With r2SCAN+rVV10, we obtain for a slab model of the tetragonal HfO2 (100) surface (P42/nmc, free-standing, 8 cation layers) (indexed on a 3.6 × 3.6 × 5.2 Å cell, with 3 × (O replaced by NH) on each face per 37 Å² cell) (remark: not checked against measurements; it may have no barrier to the lower form; sensitive to the arrangement of H; only metastable; the k-mesh can miss a band edge) a depth of the bulk conduction band minimum below the mean vacuum level of the two faces of 0.27 eV.
With one-shot HSE06 on r2SCAN+rVV10 orbitals and geometries, we obtain for a free-standing (101) film of 8 cation layers cut from monoclinic (P21/c) Hf0.5Zr0.5O2 (Hf and Zr in alternate planes, bare) (remark: not checked against measurements; the k-mesh can miss a band edge) a depth of the bulk conduction band minimum below the mean vacuum level of the two faces of 1.52 eV.
Calculations on a Pca2_1 ZrO2 (010) slab in vacuum (4 cation layers) (polar axis c, bare) with one-shot HSE06 on r2SCAN+rVV10 orbitals and geometries (remark: not checked against measurements; the k-mesh can miss a band edge) yield a depth of the bulk conduction band minimum below the mean vacuum level of the two faces of 2.77 eV.